Computed values

GeSc₂Se₂Te₂ [Imm2] by GGA-PBE → calculated band gap 0.21 eV
GeN₄Sn₂ [I4̄2d], at 8 GPa by PET-OMat-S (machine-learned potential) → lowest optical phonon frequency at Γ (imaginary shown as negative) 88.12 1/cm
Ba₂FSb [P4/mmm] by GGA-PBE → average volume per atom 35.6 Å^3/atom
hafnium zirconate (HfZrO₄) [P4̄m2], +2.4% uniaxial strain along [001] by GW (G₀W₀@PBE) → calculated band gap 5.98 eV
Al₆CoNiRu [P3m1] by r²SCAN (remark: doubtful: it includes the strain energy of another functional's geometry) → formation energy from the elements -0.34 eV atom⁻¹
As₄Br₃P₃, two-dimensional crystal, +1.2% uniaxial strain along a shortest lattice vector by GGA-PBE → lattice parameter a 3.693 angstrom, b-axis length 24.68 angstrom, mean NN distance 2.507 angstrom, vertical distance between the top and bottom atoms 4.275 angstrom, minimum distance from Br to its nearest neighbors 2.668 angstrom, distance from Br to its farthest first-shell neighbor 2.830 angstrom
RuBiO3 [R-3] by PBE+D3(BJ) (remark: without LO-TO splitting) → highest phonon wavenumber at q = 0 (without LO–TO splitting) 497 1/cm
AlGaN₆Y₄ [Cm] by r²SCAN → conduction-band effective mass 0.31 mₑ
MgO₂Zn [P3m1], -1% biaxial strain in the (10-10) plane by PET-OMAD-S+D3(BJ) (machine-learned potential) → average volume per atom 11.5 Å^3/atom
As₃In₄P [Pmm2], +2.4% biaxial strain in the (001) plane by GGA-PBEsol → lattice parameter a 4.373 angstrom, b-axis length 8.759 angstrom, c lattice constant 5.857 angstrom, volumetric mass density 5.292 g/cm³, mean NN distance 2.613 angstrom, minimum distance from As to its nearest neighbors 2.647 angstrom
KLaO₆Zr₂ [I4̄2m], +1.5% biaxial strain in the (100) plane by GGA-PBEsol (remark: doubtful) → conduction-band effective mass 1.61 mₑ
L10 MnNi, at 6 GPa by r²SCAN → magnetic moment per atom 0.00 μB per atom
Cd₄HgSe₅ [P6₃mc] by GGA-PBEsol (remark: doubtful: the gap is so narrow that the bands may be crossed or inverted) → calculated band gap 0.08 eV
HfSeTe [P2₁/m] by PBE+D3(BJ) → volumetric mass density 7.890 g/cm³, mean NN distance 2.730 angstrom
AlC₂MoTi₂ [P6₃mc], at 7.5 GPa by r²SCAN → DOS near EF (about ±0.4 eV) 0.325 states/eV per atom
InN₆Sc₂Y₃ [P3m1] by GGA-PBEsol → conduction-band effective mass 0.30 mₑ
Al₂In₃N₂Sb₃ [Imm2] by TPSS → DOS near EF (about ±0.2 eV) 0.161 states/eV per atom
O₉Pb₃V₂Zn [P3̄m1] by PBE+U → average volume per atom 12.7 Å^3/atom
AlMgO₅P [P2₁/c], +1.12% shear strain between [010] and [001] by PET-OMat-S (machine-learned potential) → strain energy Es 0.237 meV per atom, shear component of the stress tensor 0.520 GPa
MoTe₄W, two-dimensional crystal, +1% biaxial strain in its plane by r²SCAN → calculated band gap 1.16 eV
In2CTe [R3m], +2% biaxial strain in the (0001) plane by GGA-PBEsol → strain energy Es 7.183 meV per atom, average in-plane stress (tensile positive) 2.529 GPa
δ-molybdenum mononitride [P6₃mc], started as P63mc by GGA-PBEsol → formation energy from the elements -0.62 eV atom⁻¹; vs lab value: MoN (phase not stated): formation enthalpy -70 kJ/mol, or -0.363 eV/atom
Pb2MoO5 [C2/m], +2% uniaxial strain along [100] by GGA-PBEsol → strain energy Es 0.965 meV per atom, uniaxial normal stress (compression negative) 1.106 GPa
O₃SbTl [R3̄] by GGA-PBEsol → hole effective mass mh* harmonically averaged over directions 2.212 mₑ